First-principles data

According to RPBE on rescaled r2SCAN geometries, the Rh-C pair (Rh on Cu's site and interstitial C) in Cu [Fm-3m] (108-site supercell, 3.09 Å apart, sharing 3 host neighbours, C beside 6 Cu) (remark: not checked against measurements; may not be converged with the k-mesh) has a binding energy (positive if they attract) of -0.036 eV.